First-principles data

compound, symmetry, method, remark, top optical phonon [cm-1]
Hg2Na, "Fd-3m, no. 227", DFT (PBEsol), without LO-TO splitting, 141